compound  space group  system  functional  ΔE_f without atomic relaxation [eV]  change in total magnetic moment [μ_B]
trivanadium tetrasulfide (V3S4)  No. 176  neutral vanadium vacancy, V-rich  r²SCAN  3.36  1.7